Simulation summary

HISS run on TiMnTe4 (P-3m1, trigonal), at 2 GPa finished: magnetic moment = 0.52 μB/atom
revTPSS run on K3ScCl6 (R-3) (remark: doubtful) finished: orientationally averaged effective hole mass (harmonic average) = 8.029 mₑ
rVV10 run on TaPtSe3Te (Cm, monoclinic) (remark: without LO-TO splitting) finished: highest Γ-point phonon frequency = 247 cm-1
GGA-PBEsol run on HfPtNiCu (Pmmm) finished: volume per atom = 14.1 Å³ per atom